Calculated properties

dissociation of adsorbed SiBr$_2$I into adsorbed SiBr$_2$ and adsorbed I on the Si-terminated (021) surface of C49-TiSi$_2$ (indexed with a < c < b) by RPBE//rev-vdW-DF2 (remark: not checked against measurements; the surface itself rearranges; a bond is so stretched that an adsorbate may be little more than its pieces) -> reaction energy for separately adsorbed reactants and products -1.01 eV
H/Ge(100)-(2×1) at one H per dimer atom, reaction Ge-H* + SiMe3(NMe2) → Ge-NMe2* + SiHMe3 (SiMe3(NMe2) = (dimethylamino)trimethylsilane), 1.28 nm² cell by r2SCAN+rVV10 (remark: not checked against measurements) -> ΔE$_r$ for forming the adsorbed products from the non-interacting reactants 0.16 eV, energy of the separated products relative to the separated reactants 0.35 eV, energy cost of desorbing the volatile by-product 0.20 eV
gaseous ZnEtF, name: ethylfluorozinc by B2GP-PLYP-D3(BJ)//ωB97X-D3(BJ) (remark: not checked against measurements; the ion is at best metastable; a dipole-bound anion wouldn't show in this basis) -> adiabatic electron affinity -0.04 eV
system of two uncharged N atoms in free space, lowest electronic state found, relative to the separate atoms by scalar-relativistic MP2 (remark: not checked against measurements; less sure, as one determinant describes the pair poorly) -> interatomic potential at 0.3 Å 519.3 eV
polar orthorhombic (Pca21) ZrO2 with uncompensated vacancies on 1.56% of the O sites, stress-free, Zr32O63 cell, single domain, axis 1 the long one and 3 along the polarization as counted from fluorite by DFT-r2SCAN (remark: not checked against measurements) -> stiffness tensor element c$_{11}$ 355 GPa, stiffness tensor element c$_{22}$ 380 GPa, stiffness tensor element c$_{33}$ 363 GPa, stiffness tensor element c$_{23}$ 122 GPa, stiffness tensor element c$_{13}$ 103 GPa, stiffness tensor element c$_{12}$ 138 GPa
InGaZnO$_4$ in a low-density amorphous state at 5.24 g/cm³, O atom (bonded to 2 In, 1 Ga and 1 Zn at 1.82 to 2.53 Å), defect-free, quenched sample 8 by HSE06 on r2SCAN geometries (remark: such values missed their lab check; a learned potential made the glass) -> nuclear quadrupole coupling constant C_Q of ¹⁷O -2.07 MHz
the aqueous equilibrium [Fe(NH3)(H2O)5]³⁺ + NH3 ⇌ [Fe(NH3)2(H2O)4]³⁺ + H2O by PBE0-D3(BJ)/SMD//B3LYP-D4 with no outer waters (remark: the same calculation in ωB97M-V/SMD missed its lab check; the method's mean absolute error on like measurements is 8.8 log units) -> log10 K$_{assoc}$ at T = 25 °C 6.5
clean TiN(100), reaction HBpin → B(pin)* + H* (HBpin = pinacolborane), 1.16 nm² cell by optB88-vdW//r2SCAN+rVV10 (remark: r2SCAN+rVV10 missed its lab check on barriers) -> activation energy from the adsorbed state 1.32 eV, ΔE‡ relative to the separated reactants -0.27 eV
amorphous In-Ga-Zn oxide (In:Ga:Zn = 3:1:1), O atom (neighbours Ga at 1.89 Å (which has 5 O), In at 2.03 Å (4 O), In at 2.17 Å (5 O); 2.61 Å from the defect) at an O vacancy (charge +2; the missing O was bonded to 4 In; nearest metals In at 2.4 Å, Ga at 2.4 Å, In at 2.6 Å, In at 2.7 Å and In at 2.7 Å), 1 eV broadening, energy scale calibrated to ZnO's measured peak by r2SCAN with half a core hole (remark: not checked against measurements; a learned potential made the glass; the structure isn't a minimum in HSE06) -> X-ray absorption cross-section σ at O K-edge peak 1 of 3 1.08 Mb, O K-edge XAS intensity at the top of peak 2 of 3 (as a cross section) 0.90 Mb, O K-edge absorption cross section at the 3rd of 3 peaks 0.45 Mb
gaseous Y(OH)2, name: dihydroxoyttrium by ωB97M-V without VV10//ωB97X-D3(BJ) (remark: not checked against measurements) -> isotropic static electronic polarizability 17.3 Å³
reaction dmap* + NH3* → Hdmap* + NH2* on Cu(111), Hdmap: 1-dimethylamino-2-propanol, dmap: 1-dimethylamino-2-propoxide by rev-vdW-DF2 -> nitrogen-hydrogen distance in the activated complex (bond being broken) 1.63 Å, transition-state O–H distance for the bond being formed 1.04 Å, magnitude of the imaginary frequency at the transition state in the rigid-slab approximation 109 cm-1, transition-state net Bader charge of the adsorbate -0.48 e, E$_{ZPE}$(TS) − E$_{ZPE}$(IS) -0.08 eV
gas-phase electron-impact dissociative ionization e + GeHFCl → GeFCl⁺ + H + 2e by PBE0-D3(BJ)//ωB97X-D3(BJ) (remark: not checked against measurements) -> thermodynamic threshold energy at 0 K 11.79 eV
one Ar atom on free-standing pristine hexagonal bilayer SiO2 by rev-vdW-DF2 on r2SCAN+rVV10 geometries (remark: r2SCAN+rVV10 missed its lab check on the few such cases measured; partly strain, at r2SCAN+rVV10's lattice constant) -> relative energy of the membrane-crossing TS (free gas + sheet = 0) 1.16 eV, activation barrier E$_a$ for the physisorbed species to penetrate the sheet 1.26 eV, overall translocation barrier relative to the in-pore binding site 1.06 eV
La in place of Hf at the 180° domain wall on (110) in polar orthorhombic (Pca21) Hf0.5Zr0.5O2, with the tetragonal pattern reversed and the polar layers in register, cations ordered in planes that alternate along c, charge -1, defect at (0, 0, 0) of the non-polar parent's cell, one defect per 74 Å² of wall, wall moving with oxygen crossing the cation plane by HSE06 on r2SCAN+rVV10 geometries (remark: not checked against measurements; depends on the cell's width) -> activation energy for motion of an equal area of pristine domain wall 0.283 eV
bare β-Ga$_2$O$_3$ (010) surface, S atom (in C2H5S; bonded to C, and to 2 Ga of the surface) of reacted EtSH (split into C2H5S (on Ga) and H (on O)), coverage 0.73 per nm² by PBEsol ΔSCF on r2SCAN+rVV10 geometries (remark: its lab check passed, but had no case like this; the surface is metastable, as it has a lower form; other products may be lower) -> S 2p3/2 binding energy (referenced to the vacuum level of the adsorbate-free surface, calibrated to one measured line) 168.71 eV
a-InGaZnO (In:Ga:Zn = 2:1:1), Ga atom (bonded to 5 O at 1.90 to 2.02 Å), defect-free, quenched sample 4 by r2SCAN with semicore states (remark: such values missed their lab check; a learned potential made the glass) -> ⁷¹Ga QCC (C_Q) 12.2 MHz